{"compound": "PdTiGe", "space_group": "P63mc", "system": "(11-20) surface plane, film thickness 4.2 Å", "method": "PBEsol", "specific surface energy [J m⁻²]": 1.6}
{"compound": "W14TiHf", "space_group": "Cmmm", "system": "neutral antisite Hf on the W sublattice (site 1 of 6), supercell size: 32 atoms", "method": "HSE06", "density of states within about 0.4 eV of the Fermi energy [states/eV per atom]": 0.460}
{"compound": "rhombohedral KNbO3", "space_group": "R3m", "system": "Ge substituting for Nb, 1 in 7", "method": "r2SCAN", "cell length a [Å]": 5.617, "unit cell dimension c [Å]": 6.878, "mean dopant-site bond length (CN = 6) [Å]": 1.921, "relative change in volume per atom [%]": -3.719}
{"compound": "ZrPt3Se5Te3", "space_group": "P3m1", "method": "HSE06", "density of states within about 0.4 eV of the Fermi energy [states/eV per atom]": 0.254}
{"compound": "LaCsTe2", "space_group": "P63/mmc", "system": "Bi substitutional on Te, 6.25% Bi substitution", "method": "PBE0", "calculated widest band gap in the vicinity of the Fermi level [eV]": 1.316, "calculated HOMO-LUMO gap [eV]": 0.000, "total spin moment per cell [Bohr magnetons]": 1, "largest atomic spin magnetic moment [Bohr magnetons]": 0.343}
{"compound": "Ti4CO5", "space_group": "P-1", "system": "neutral O vacancy (site 1 of 3), 30-atom cell, from the pure elements", "method": "SevenNet-l3i5 (machine-learned potential)", "E_f [eV]": 5.4}
{"compound": "W3TaS5Se3", "space_group": "Pm", "system": "Mo substitutional on W (next to 2 S and 4 Se), substitution level 1/6", "method": "r²SCAN+D3(BJ)", "cell length a [Å]": 5.641, "unit cell dimension b [Å]": 3.259, "unit cell dimension c [Å]": 12.58, "mean dopant-site bond length (CN = 6) [Å]": 2.486, "relative change in volume per atom [%]": -0.102}
{"compound": "Mn3Pb3P2TeO14", "space_group": "P321", "system": "neutral vacancy on the Pb sublattice, pure-element reservoirs, 46-atom supercell", "method": "r²SCAN+rVV10", "remark": "not the ground state; doubtful: it includes the strain energy of another functional's geometry", "E_f [eV]": 2.9}
{"compound": "W3V", "space_group": "Fm-3m", "system": "(110) surface plane, film thickness 8.8 Å", "method": "r2SCAN", "specific surface energy [J m⁻²]": 3.4}
{"compound": "Ag3Pt", "space_group": "Pm-3m", "system": "Lu substitutional on Pt, substitution level 1/8", "method": "HSE06", "density of states within about 0.4 eV of the Fermi energy [states/eV per atom]": 0.238}
{"compound": "RhRuCaC2", "space_group": "I-4m2", "system": "(100) surface plane, film thickness 7.4 Å", "method": "PBEsol", "specific surface energy [J m⁻²]": 1.6}
{"compound": "Sc2YCaSe4", "space_group": "P2/m", "system": "neutral Y interstitial, pure-element reservoirs, 32-atom supercell", "method": "PBEsol", "remark": "doubtful: the cell, or its vacuum, may be too small for this result", "E_f [eV]": 3.9}
{"compound": "Pb3Zn2S2Te3", "space_group": "Cm", "method": "r²SCAN+rVV10", "average electron effective mass [m0]": 0.27}
{"compound": "Co5CaBaGe4", "space_group": "Cm", "method": "PET-OMat-S (machine-learned potential)", "formation energy per atom [eV atom⁻¹]": -0.3}
{"compound": "InCuMgTe3", "space_group": "Cm", "method": "PBEsol", "remark": "without LO-TO splitting", "highest optical phonon frequency at Γ [cm^-1]": 259}
{"compound": "Bi2GaLa", "space_group": "P6/mmm", "system": "Te substitutional on Bi (next to 4 Bi and 4 La), substitution level 1/24", "method": "r2SCAN", "density of states within about 0.4 eV of the Fermi energy [states/eV per atom]": 0.259}
{"compound": "FeAsO4", "space_group": "C2", "system": "neutral As interstitial, pure-element reservoirs, 24-atom supercell", "method": "PBEsol", "remark": "doubtful", "E_f [eV]": 1.3}
{"compound": "Al7Ag2La2Sr", "space_group": "C2/m", "system": "neutral antisite La on the Ag sublattice, supercell size: 36 atoms", "method": "PBEsol", "density of states within about 0.4 eV of the Fermi energy [states/eV per atom]": 0.462}
{"compound": "CoBaO2", "space_group": "P3121", "system": "(10-10) surface plane, film thickness 11.5 Å", "method": "PBEsol", "density of states within about 0.2 eV of the Fermi energy [states/eV per atom]": 0.561, "spin polarisation of the electronic states near the Fermi level [%]": -90.02, "largest atomic spin magnetic moment [Bohr magnetons]": 2.251}
{"compound": "Ga2Ti2Hf", "space_group": "P4/mbm", "system": "(100) surface plane, film thickness 14.4 Å", "method": "SG4", "remark": "doubtful: it includes the strain energy of another functional's geometry", "specific surface energy [J m⁻²]": 2.3}
{"compound": "Sn4AuSb2", "space_group": "C2/m", "system": "(100) surface plane, film thickness 5.9 Å", "method": "r2SCAN", "specific surface energy [J m⁻²]": 0.2}
{"compound": "Pd4Nb5As4", "space_group": "I4/m", "system": "(110) surface plane, film thickness 22.2 Å", "method": "r2SCAN", "average nearest-neighbor distance [Å]": 2.517, "z_max − z_min of the slab's atomic positions [Å]": 21.73, "shortest interatomic distance [Å]": 2.375}
{"compound": "Ru4CuAl5", "space_group": "P4/m", "system": "(110) surface, 9.3 Å film", "method": "r2SCAN", "average nearest-neighbor distance [Å]": 2.511, "z_max − z_min of the slab's atomic positions [Å]": 8.255, "shortest interatomic distance [Å]": 2.452}
{"compound": "Cd2MgSe3", "space_group": "C2", "method": "MACE-MPA-0 (machine-learned potential)", "formation energy per atom [eV atom⁻¹]": -0.7}